C$_4$H$_8$N$_{10}$O$_8$ (space group P$\bar{1}$, #2), (010)-plane biaxial strain: -0.8%
functional: ωB97X
calculated band gap: 8.57 eV

AsBeNa (space group P6$_3$/mmc, #194), (10$\bar{1}$0)-plane biaxial strain: -1%
functional: HSE
calculated band gap: 1.92 eV

CrF$_6$Ni (space group R$\bar{3}$, #148), -3% biaxial (0001) strain at constant perpendicular cell length
functional: r2SCAN0
calculated band gap: 3.65 eV

SeO2 (space group P42/mnm)
functional: PBEsol+D3(BJ)
calculated band gap: 0.00 eV

CNNaO (space group R3m, #160)
functional: GW (G0W0@r2SCAN)
calculated band gap: 7.94 eV

NbPd$_4$Ta (space group Cmmm, #65), (001)-plane biaxial strain: -1%
functional: r²SCAN
calculated band gap: 0.00 eV

scheelite strontium tungstate (space group I4$_1$/a, #88), (110)-plane biaxial strain: -3.6%
functional: DD-RSH-CAM
calculated band gap: 7.51 eV

triiron boride (space group I$\bar{4}$2m, #121), (001)-plane biaxial strain: +1.5%
functional: HSE
calculated band gap: 0.00 eV